Simulation summary

Compound & Space group & Case & Theory & Average DOS within approximately ±0.2 eV of the Fermi level [states/eV per atom] \\
\hline
LaTiBN & P4/nmm & constrained to the LaRuBN lattice & DFT-PBEsol & 0.960 \\